DFT results

the gas-phase ligand exchange Pt(acac)2 + SiCl4 → Pt(acac)Cl + SiCl3OC(CH3)(CHC(CH3)(O)), acac: acetylacetonate by PBE0-D3(BJ)//ωB97X-D3(BJ) (remark: not checked against measurements) => TS enthalpy at 298 K relative to separated reactants (singlet pathway, step 1 of 2) 121.6 kJ mol⁻¹
gas-phase ligand exchange CoCp2 + Al(CH3)3 → Co(CH3)Cp + Al(CH3)2Cp by PW6B95-D3(BJ)//ωB97X-D3(BJ) (ωB97X-V for some structures) (remark: not checked against measurements; spin-contaminated) => enthalpy of TS 2 of 2 at 298 K relative to the separated reactants, doublet surface 72.9 kJ mol⁻¹
ligand redistribution MoOF4(g) + TiCl4(g) → MoOClF3(g) + TiCl3F(g) by ωB97M-V//ωB97X-D3(BJ) (remark: not checked against measurements; part of the path wasn't followed, so the barrier may be higher) => enthalpy barrier at 298 K for the singlet channel relative to the free reactants 19.7 kJ mol⁻¹
gas-phase silylation Rh(Me-amd)(CO)2 + Si2H6 → Rh(SiH3)(CO)2 + SiH3N(C(CH3)(NCH3))(CH3), Me-amd: N,N'-dimethylacetamidinate by PBE0-D3(BJ)//ωB97X-D3(BJ) (remark: not checked against measurements) => TS enthalpy at 298 K relative to separated reactants (singlet pathway, step 1 of 2) 36.2 kJ mol⁻¹